bare tetragonal SrTiO3(001), SrO-ended, ordered monolayer of the amine C12H27N (R-NH2 → RNH2*, R = dodecyl) by r2SCAN+rVV10 on rev-vdW-DF2 geometries (remark: not checked against measurements; a small difference, which magnifies errors) => differential reaction energy per molecule from 3.30 to 4.95 molecules/nm² (negative = favorable) -1.8 eV
bare RuAl(110), ordered monolayer of the carboxylic acid C5H10O2 (R-COOH → RCOO* + ½ H2, R = butyl) by optB88-vdW on rev-vdW-DF2 geometries (remark: not checked against measurements; r2SCAN+rVV10's magnetism here may be an artefact; a small difference, which magnifies errors) => differential reaction energy per molecule from 3.19 to 3.99 molecules/nm² (negative = favorable) -1.3 eV, differential reaction energy per molecule from 3.99 to 5.32 molecules/nm² (negative = favorable) -2.0 eV
pristine (110) surface of rutile TiO2, ordered monolayer of the thiol C2H6S (R-SH → RS* + H*, R = ethyl, H* on a surface anion) by optB88-vdW on rev-vdW-DF2 geometries (remark: not checked against measurements; sensitive to the slab's thickness; a small difference, which magnifies errors; at one density or more, not every molecule is bonded to the surface; at one density or more, protons moved, so the layer isn't quite the equation's product) => differential reaction energy per molecule from 3.49 to 5.23 molecules/nm² (negative = favorable) -0.4 eV
(111) face of bare silver, ordered monolayer of the thiol C11H25NS (R-SH → RS* + ½ H2, R = 11-aminoundecyl) by r2SCAN+rVV10 on rev-vdW-DF2 geometries (remark: not checked against measurements; without the metal adatoms that real thiolates bind; a small difference, which magnifies errors) => differential reaction energy per molecule from 3.97 to 4.63 molecules/nm² (negative = favorable) -1.7 eV, differential reaction energy per molecule from 4.63 to 5.56 molecules/nm² (negative = favorable) -1.6 eV
pristine (110) surface of rutile SnO2, ordered monolayer of the carboxylic acid C12H22O2 (R-COOH → RCOO* + H*, R = undec-10-enyl, H* on a surface anion) by optB88-vdW on rev-vdW-DF2 geometries (remark: not checked against measurements; sensitive to the slab's thickness; a small difference, which magnifies errors; at one density or more, not every molecule is bonded to the surface; at one density or more, protons moved, so the layer isn't quite the equation's product) => differential reaction energy per molecule from 3.11 to 4.66 molecules/nm² (negative = favorable) -2.2 eV
bare (-111) surface of the monoclinic polymorph of ZrO2, ordered monolayer of the phosphonic acid C11H26NO3P (R-PO(OH)2 → RPO3H* + H*, R = 11-aminoundecyl, H* on a surface anion) by optB88-vdW on rev-vdW-DF2 geometries (remark: not checked against measurements; a small difference, which magnifies errors; at one density or more, a proton has passed between the heads, so the equation gives their average form; at one density or more, protons moved, so the layer isn't quite the equation's product) => differential reaction energy per molecule from 2.25 to 4.51 molecules/nm² (negative = favorable) -3.3 eV
(110) face of bare tantalum, ordered monolayer of the phosphonic acid C6H7O3P (R-PO(OH)2 → RPO3H* + ½ H2, R = phenyl) by r2SCAN+rVV10 on rev-vdW-DF2 geometries (remark: not checked against measurements; a small difference, which magnifies errors; at one density or more, a ring has leant over, and binds through its carbons; at one density or more, a proton has passed between the heads, so the equation gives their average form) => differential reaction energy per molecule from 3.72 to 4.35 molecules/nm² (negative = favorable) -1.5 eV
hexagonal La2O3, clean (0001) surface, ordered monolayer of C6H6O (R-OH → RO* + H*, R = phenyl, H* on a surface anion) by optB88-vdW on rev-vdW-DF2 geometries (remark: not checked against measurements; a small difference, which magnifies errors; at one density or more, includes a rearrangement of the surface) => differential reaction energy per molecule from 2.99 to 3.74 molecules/nm² (negative = favorable) -2.5 eV, differential reaction energy per molecule from 3.74 to 4.99 molecules/nm² (negative = favorable) -1.5 eV
bare Cu(100), ordered monolayer of the carboxylic acid C7H5F9O2 (R-COOH → RCOO* + ½ H2, R = 1H,1H,2H,2H-perfluorohexyl) by rev-vdW-DF2 (remark: not checked against measurements; a small difference, which magnifies errors) => differential reaction energy per molecule from 2.25 to 2.63 molecules/nm² (negative = favorable) -1.2 eV, differential reaction energy per molecule from 2.63 to 3.16 molecules/nm² (negative = favorable) -1.2 eV
(111) face of bare nickel, ordered monolayer of the amine C8H19N (R-NH2 → RNH2*, R = octyl) by r2SCAN+rVV10 on rev-vdW-DF2 geometries (remark: not checked against measurements; a small difference, which magnifies errors; at one density or more, not every molecule is bonded to the surface) => differential reaction energy per molecule from 4.81 to 5.50 molecules/nm² (negative = favorable) -1.0 eV
bare Rh(111), ordered monolayer of the amine C4H11N (R-NH2 → RNH2*, R = butyl) by rev-vdW-DF2 (remark: not checked against measurements; a small difference, which magnifies errors) => differential reaction energy per molecule from 4.02 to 4.60 molecules/nm² (negative = favorable) -0.7 eV, differential reaction energy per molecule from 4.60 to 5.36 molecules/nm² (negative = favorable) -0.9 eV
adsorbate-free wurtzite-structure ZnO(10-10), ordered monolayer of the thiol C6H5F9S (R-SH → RS* + H*, R = 1H,1H,2H,2H-perfluorohexyl, H* on a surface anion) by r2SCAN+rVV10 on rev-vdW-DF2 geometries (remark: not checked against measurements; a small difference, which magnifies errors) => differential reaction energy per molecule from 1.99 to 2.39 molecules/nm² (negative = favorable) -2.0 eV, differential reaction energy per molecule from 2.39 to 2.98 molecules/nm² (negative = favorable) -2.3 eV
(0001) face of bare cobalt, ordered monolayer of the carboxylic acid C19H38O2 (R-COOH → RCOO* + ½ H2, R = octadecyl) by BEEF-vdW on rev-vdW-DF2 geometries (remark: not checked against measurements; a small difference, which magnifies errors) => differential reaction energy per molecule from 3.81 to 4.76 molecules/nm² (negative = favorable) -1.3 eV, differential reaction energy per molecule from 4.76 to 5.44 molecules/nm² (negative = favorable) -0.4 eV
clean θ-TaN(0001) (Ta-terminated), ordered monolayer of the phosphonic acid C4H11O3P (R-PO(OH)2 → RPO3H* + ½ H2, R = butyl) by rev-vdW-DF2 (remark: not checked against measurements; the uncoated surface has a lower, rebuilt form; a small difference, which magnifies errors; at one density or more, a head's P has sunk onto the metal, so it's no plain phosphonate; at one density or more, a proton has passed between the heads, so the equation gives their average form) => differential reaction energy per molecule from 3.84 to 4.48 molecules/nm² (negative = favorable) -2.0 eV